We ran PBE on NbSn2 (space group Fddd, No. 70) (+1% uniaxial strain along [010], other dimensions held) and found that its DOS within ~0.4 eV of EF is 0.509 states/eV per atom.
In the lab, unstrained MoIr (Pmma) shows a band gap of 0 eV (a metal, no gap). When B19 MoIr (space group Pmma) (+2% uniaxial strain along [010], other dimensions held) is calculated with r2SCAN, the calculated electronic band gap is 0.00 eV.
We ran r2SCAN on ordered Mg0.5Zn0.5O (space group Cmmm, No. 65) (+1.6% biaxial strain in the (001) plane, other dimensions held) (remark: without LO-TO splitting) and found that its ω_max(Γ) is 587 cm^-1.
We ran r2SCAN on Cs2Li2CrO4 (space group P-1, No. 2) and found that its net magnetization is 0.22 μ_B/atom.